First-principles data

Crystal  Space group  Functional  Remark  Result
weberite-type Y<sub>3</sub>TaO<sub>7</sub>  #20  HSE06 hybrid DFT  with a line 83% as strong at 357 cm⁻¹  wavenumber of the strongest Raman band above 50 cm⁻¹ at the HSE06 level 803 cm^-1
monoclinic LiCuO<sub>2</sub>  #11  HSE06 hybrid DFT  -  wavenumber of the strongest Raman band above 50 cm⁻¹ at the HSE06 level 655 cm^-1; dS/dΩ of the strongest Raman line with ω > 50 cm⁻¹ (HSE06) 1439.8 10⁻⁹ per cm and steradian; total Raman scattering efficiency above 50 cm⁻¹ (HSE06, LO modes excluded) 2388.4 10⁻⁹ per cm and steradian; area of the dominant Raman line normalised to that of the whole spectrum, from the HSE06 hybrid functional 60 %; ω<sub>max</sub>(Γ) in HSE06 without LO-TO splitting 716 cm^-1